| crystal | symmetry | method | remark | highest-frequency Γ mode without LO–TO splitting [cm^-1] |
|---|---|---|---|---|
| monoclinic In5AlAs6 (indium aluminum arsenide) | Cm, no. 8 | MACE-MPA-0 (machine-learned potential) | without LO-TO splitting | 323 |